Simulation summary

According to r2SCAN, interstitial C at the coherent interface of C54 TiSi2(001) with O-terminated α-quartz SiO2(0001) (1 solute per 0.59 nm², 1:1 surface-cell coincidence, twist 0.1°, SiO₂ strain -2.9% and -3.4%, axes set so that a < b < c) (remark: not checked against measurements; an idealized interface, with no sites tried inside the SiO2) has an interstitial segregation energy from bulk TiSi₂ at the lowest-energy segregation site (negative if exothermic) of -1.94 eV. At the r2SCAN level, B_i at the (011) twin in C54 TiSi₂ (most stable interstitial site, one solute atom per 1.13 nm², with a the shortest axis and c the longest) (remark: not checked against measurements) shows a segregation energy, E_seg, with the solute at an interstitial site in bulk TiSi₂ as reference (negative for attraction) of -0.09 eV. At the RPBE+D4 level, interstitial N at the coincidence interface of C54 TiSi2(001) with two sheets of graphene (one solute atom per 0.59 nm², matched at 1:4 surface cells, rotated by 0.1°, graphene strained by -2.8% and -3.4%, with a the shortest axis and c the longest) (remark: not checked against measurements; an idealized interface, with no sites tried inside the graphene) shows an interstitial segregation energy from bulk TiSi₂ at the lowest-energy segregation site (negative if exothermic) of -1.93 eV.